Computed values

## amorphous InGaZnO4 slab bearing 6.9 OH per square nanometer of surface, band of the Si-O stretch of O bonded to Ga and Si (mixed with the Ga-O stretch of O bonded to Ga and Si; one mode per cell) at the reacting site before the step O-H* + O-SiMe2(NMe2)* → (O)2SiMe2* + HNMe2 (earlier: SiMe2(NMe2)2 binds at O-H and loses NMe2 as HNMe2), slab model with a cell area of 1.2 nm²
PBEsol results
remark: not checked against measurements; one small patch, and a learned potential made the glass; rough, from few k-points
infrared intensity per cell, sum of the two in-plane polarizations: 670 km/mol

## the reaction CH3OH* → CH3* + OH* on Ir(111) precovered with 1.9 acac per nm², 1.61 nm² cell, acac: acetylacetonate
rev-vdW-DF2 results
remark: not checked against measurements
energy of reaction with all species adsorbed separately: -0.11 eV

## reaction Si2H6* → 2 SiH3* on Ru/Si-terminated CsCl-type RuSi(110) precovered with 2.1 tmm per nm², 0.97 nm² cell, tmm: trimethylenemethane
rev-vdW-DF2 results
remark: this method missed its lab check on clean surfaces' barriers; an adsorbate has partly split; it may split as it lands
Ea from the adsorbed reactant: 0.87 eV

## complex of one nitrogen vacancy and 2 fluorine atoms near the interface of Si2N2O on Si(001), at a depth of 0.2 Å in the Si from interface 1
HSE06 results
remark: one site in one model; the defect moves or rebonds away from this site; not checked against measurements
binding energy (positive if bound) relative to 2 separate atoms of interstitial F 3.3 Å into the amorphous Si2N2O (Fermi level at the VBM of Si): 6.29 eV
binding energy (positive if bound) relative to 2 separate atoms of interstitial F 3.3 Å into the amorphous Si2N2O (Fermi level at mid-gap of Si): 5.00 eV